Simulation summary

wurtzite AlN with Er on 8.33% of the cation sites (stress-free, one quasi-random Al44Er4N48 cell, single domain) was studied in r2SCAN meta-GGA (remark: not checked against measurements), where its elastic stiffness coefficient c11 (Voigt notation) equals 361 GPa, its elastic stiffness coefficient c12 (Voigt notation) equals 138 GPa, its elastic stiffness coefficient c13 (Voigt notation) equals 114 GPa, its elastic stiffness coefficient c33 (Voigt notation) equals 330 GPa and its elastic stiffness coefficient c44 (Voigt notation) equals 111 GPa.
Within r2SCAN meta-GGA, wurtzite GaN with Mg on 4.17% of the cation sites and O on 4.17% of the anion sites (stress-free, one quasi-random Ga46Mg2N46O2 cell, single domain) (remark: not checked against measurements) is found to have an elastic stiffness coefficient c11 (Voigt notation) of 349 GPa, an elastic stiffness coefficient c12 (Voigt notation) of 130 GPa, an elastic stiffness coefficient c13 (Voigt notation) of 95 GPa, an elastic stiffness coefficient c33 (Voigt notation) of 380 GPa and an elastic stiffness coefficient c44 (Voigt notation) of 94 GPa.